First-principles data

| compound | space group | theory | remark | result |
|---|---|---|---|---|
| TiCuAl4 | I4/mmm, #139 | PET-MAD-S 1.6 (machine-learned potential) | - | formation energy per atom 0.02 eV atom⁻¹ |
| BaY2O3 | C2/m, #12 | optPBE-vdW | - | density of electronic states g(E) within roughly 0.4 eV on either side of the Fermi level 0.380 states/eV per atom |
| Ti3MoCu2 | P-3m1, #164 | PET-OMat-S (machine-learned potential) | without LO-TO splitting | highest-frequency Γ mode without LO–TO splitting 237 cm-1 |
| HfPdCuSn | F-43m, #216 | LDA | - | density of electronic states g(E) within roughly 0.2 eV on either side of the Fermi level 0.324 states/eV per atom; Fermi-surface average of v_F 7.113 10⁵ m/s; Hill-averaged shear modulus G_H 39.63 GPa; VRH-averaged elastic modulus E 110.4 GPa; elastic stiffness c11 190.4 GPa; elastic stiffness c12 163.9 GPa |